Calculated properties

When a (1 0 0) slab of Ru2CuO6 (P42/mnm, no. 136) (9.0-Å-thick slab) is calculated with DFT (r2SCAN), the γ_surf is 1.3 J/m^2. When the (010) surface of Bi2SSe2 (Pnma) (8.1 Å film) is calculated with PET-MAD-S 1.6 (machine-learned potential), the γ_surf is 0.3 J/m^2. We ran DFT (r2SCAN) on a (11-20) slab of Ti2InN (R3m, no. 160) (4.6-Å-thick slab) and found that its γ_surf is 1.8 J/m^2. When a (11-20) slab of Hf4GaAsN2 (P-6m2, no. 187) (8.2-Å-thick slab) is calculated with r2SCAN+SOC (remark: doubtful: it includes the strain energy of another functional's geometry), the γ_surf is 1.8 J/m^2. When the (010) surface of TiTa2Mo (Immm) (9.2 Å film) is calculated with PET-MAD-S 1.6 (machine-learned potential), the γ_surf is 2.6 J/m^2. We ran DFT (r2SCAN) on a (1 1 0) slab of cubic elpasolite Cs2KInCl6 (15.4-Å-thick slab) and found that its γ_surf is 0.2 J/m^2. When a (1 0 1) slab of Sc8InS4 (I4/m, no. 87) (6.9-Å-thick slab) is calculated with DFT (PBEsol), the γ_surf is 1.4 J/m^2. When a (1 0 0) slab of K3OBr (P4/mbm, no. 127) (10.9-Å-thick slab) is calculated with SevenNet-0 (machine-learned potential), the γ_surf is 0.2 J/m^2. When the (10-10) surface of W2Co3Ni3 (R32) (3.9 Å film) is calculated with r2SCAN+rVV10 (remark: doubtful: it includes the strain energy of another functional's geometry), the γ_surf is 2.9 J/m^2. When a (0 1 0) slab of Cs2CaCd2S4 (C2/m, no. 12) (8.4-Å-thick slab) is calculated with MS1 (remark: doubtful: it includes the strain energy of another functional's geometry), the γ_surf is 0.5 J/m^2. We ran DFT (r2SCAN) on the (100) surface of Ta8V (I4/mmm) (9.7 Å film) and found that its γ_surf is 2.6 J/m^2. We ran EAM (force field) on the (10-11) surface of W7Co6 (R-3m) (8.1 Å film) and found that its γ_surf is 2.6 J/m^2.